r²SCAN gives N-for-O substitution with extra H near the interface of a-SiO2 capping a-InGaZnO4 (model 2) (z = 6.4 Å into amorphous InGaZnO4, with z = 0 at interface 1) (remark: one site in one model; includes a wider rearrangement of the stack; an unsure charge correction; its depth differs with its charge; not checked against measurements) a binding energy (positive if bound) relative to interstitial H 5.0 Å into the amorphous InGaZnO4, Fermi level at the VBM of amorphous InGaZnO4 of 0.04 eV.